Task: estimate the PBEsol+DMFT result for the vanadium selenide V5Se2 (No. 139) (on the lattice of Nb5Se2).
Answer: largest lasting moment of a d shell in the paramagnet 0.777 μB, largest instantaneous moment of a d shell 2.141 μB and mass enhancement of the quasiparticles 1.607

Task: estimate the PBEsol+DMFT result for the Fe-Pt-Co compound Fe4Pt3Co (No. 12).
Answer: largest lasting moment of a d shell in the paramagnet 2.436 μB and largest instantaneous moment of a d shell 2.723 μB

Task: estimate the PBEsol+DMFT result for Hf2TaNbS8 (P3m1).
Answer: largest lasting moment of a d shell in the paramagnet 0.241 μB, largest instantaneous moment of a d shell 1.688 μB and mass enhancement of the quasiparticles 1.097

Q: What does PBEsol+DMFT give for TlAgMnSnBr6 (No. 146)?
A: The largest lasting moment of a d shell in the paramagnet is 4.858 μB and the largest instantaneous moment of a d shell is 4.873 μB.

Task: estimate the PBEsol+DMFT result for VSn2PtSe8 (P3m1) (+1.6% uniaxial strain along [0001], other dimensions held).
Answer: largest lasting moment of a d shell in the paramagnet 1.615 μB, largest instantaneous moment of a d shell 2.233 μB and mass enhancement of the quasiparticles 2.714

Task: estimate the PBEsol+DMFT result for the La-Co-Zn-Cd compound La2Co2ZnCd (No. 164) (on the lattice of La2Pd2ZnCd).
Answer: largest lasting moment of a d shell in the paramagnet 0.952 μB, largest instantaneous moment of a d shell 1.615 μB and mass enhancement of the quasiparticles 2.122

Q: What does PBEsol+DMFT give for the manganese nickel vanadium oxide MnNiV2O7 (No. 5) (-4.5% uniaxial strain along [001]) (remark: not the ground state)?
A: The largest lasting moment of a d shell in the paramagnet is 4.787 μB and the largest instantaneous moment of a d shell is 4.809 μB.

Task: estimate the PBEsol+DMFT result for the V-Ir-Co compound V2IrCo (No. 166) (remark: not the ground state).
Answer: largest lasting moment of a d shell in the paramagnet 1.041 μB, largest instantaneous moment of a d shell 1.966 μB and mass enhancement of the quasiparticles 2.337

Task: estimate the PBEsol+DMFT result for Rh (+1.2% uniaxial strain along [111]).
Answer: largest lasting moment of a d shell in the paramagnet 0.130 μB, largest instantaneous moment of a d shell 1.327 μB and mass enhancement of the quasiparticles 1.228

Task: estimate the PBEsol+DMFT result for the La-Y-Co-Ga compound LaY2Co4Ga2 (No. 12) (+2.25% uniaxial strain along [001], other dimensions held).
Answer: largest lasting moment of a d shell in the paramagnet 0.430 μB, largest instantaneous moment of a d shell 1.509 μB and mass enhancement of the quasiparticles 1.558

Q: What does PBEsol+DMFT give for Mn2CuCoSe4 (P-42m)?
A: The largest lasting moment of a d shell in the paramagnet is 3.652 μB and the largest instantaneous moment of a d shell is 3.822 μB.

Task: estimate the PBEsol+DMFT result for the Ta-Nb-W-Mo compound TaNbWMo (No. 129).
Answer: largest lasting moment of a d shell in the paramagnet 0.079 μB, largest instantaneous moment of a d shell 1.737 μB and mass enhancement of the quasiparticles 1.045